Simulation summary

[DFT-PBE] ordered Hf0.5Zr0.5N (C2/m, #12), C atom occupying a N lattice site (C_N) (next to 3 Hf and 3 Zr), doped with 6.25% carbon: average DOS within approximately ±0.4 eV of the Fermi level = 0.315 states/eV per atom
[MACE-MPA-0 (machine-learned potential)] Ta2TiSi6 (C222, #21), (001) surface plane, film thickness 19.7 Å: surface energy per unit area = 1.98 J m-2
[DFT (LDA)] Ga3AsPN (P21, #4) (remark: doubtful): directional harmonic mean hole mass ⟨1/mh*⟩⁻¹ = 0.278 mₑ
[RPBE] GeSi3C3Sn (P3m1, #156), Pb atom occupying a Ge lattice site (Pb_Ge), 1 out of 4 (remark: doubtful: it includes the strain energy of another functional's geometry): ΔE_sub = 1.27 eV
[PBEsol+D3(BJ)] arsenic (Cmce, #64), isolated sheet, thickness of 4 layers: average DOS within approximately ±0.2 eV of the Fermi level = 0.080 states/eV per atom
[DFT-PBEsol] anti-NiAs-type niobium mononitride, (10-10) surface plane, film thickness 5.1 Å: work function = 3.60 eV [expt.: NbN (phase not stated): work function = 3.92 eV]
[DFT-PBE] Co3Mn3Ge2 (Amm2, #38): average DOS within approximately ±0.4 eV of the Fermi level = 1.135 states/eV per atom, spin polarization P close to the Fermi level = -15.23 %, highest spin moment of any atom = 1.957 μB
[rev-vdW-DF2] CoSO (P3m1) (remark: doubtful): unit cell dimension c = 4.507 angstrom